Calculated properties

a parallel bilayer of BN in Ab Bc stacking (at +1% biaxial strain, sites lettered from the bottom, anions in capitals) was studied in rev-vdW-DF2 (remark: not checked against measurements), where its out-of-plane potential difference (top minus bottom, in vacuum) equals 140.2 mV, its interlayer C-mode frequency (rigid-layer approximation) equals 35.3 cm⁻¹, its wavenumber of the rigid-layer breathing mode equals 85.6 cm⁻¹ and its avg. ESP at upper-layer atoms minus avg. ESP at lower-layer atoms equals 135.9 mV.